First-principles data

Formula & Symmetry & Theory & Result \\
\hline
orthorhombic AgPdO3 & Cmmm, #65 & r2SCAN & D_calc 7.40 g/cm³; E_hull (compound itself excluded from the hull) 12 meV atom⁻¹; cohesive energy per atom 3.46 eV/atom; electronic density of states at the Fermi level N(EF) 0.41 per eV per atom \\
Rb3ScF6 & R-3 & r2SCAN & V/N 19.4 A^3/atom \\